First-principles data

At the Boltzmann equation in r2SCAN+rVV10 level, ordered CdTe0.25S0.75 in I-42m (temperature: 300) shows a mean phonon thermal conductivity κ_ph at room temperature calculated using r2SCAN with van der Waals corrections of 4.55 W/mK, a lowest principal lattice thermal conductivity at room temperature from the phonon Boltzmann equation with r2SCAN force constants of 4.17 W/mK, a ratio of κ_L in the most conductive direction to that in the least conductive at room temperature (Boltzmann transport, r²SCAN) of 1.14, a mean phonon Γ/ω at room temperature (r2SCAN BTE) of 1.58 % and a coherence fraction κ_C/(κ_P + κ_C) at room temperature from r2SCAN BTE calculations of 2.28 %. According to strained cells' stresses (r2SCAN), Hf2ZrN4 in C2/m (temperature: 600, bands: hse06, carriers: electrons, doping: 19) has an AMSET input longitudinal modulus of 367 GPa. At the r2SCAN+U+rVV10 level, CoMoTeO6 in P2_12_12 shows a mass per unit volume of 5.44 g/cc and an energy above the convex hull of competing phases of 12 meV per atom. At the DFT-r2SCAN level, the (010) surface of Nb2Pd3Se8 in Pbam shows a surface energy σ of 0.23 J m-2. According to r2SCAN+rVV10, BaCaMgP2 in Cmc2_1 has a cell volume per atom of 26.2 Å³/atom. At the strained cells' stresses (r2SCAN) level, lutetium tellurate (Lu2TeO6) in P4_2/mnm shows an AMSET input longitudinal modulus of 291 GPa. At the Meep, on r2SCAN with the gap of HSE06 level, germanium(IV) selenide (GeSe2) in Fdd2 shows a metalens zone efficiency at 633 nm of 73.1 %. According to r2SCAN+rVV10, CaPb3Se4 in Cmmm has a mass per unit volume of 7.17 g/cc, an energy above the convex hull of competing phases of 15 meV per atom and a cohesive energy of 3.86 eV per atom.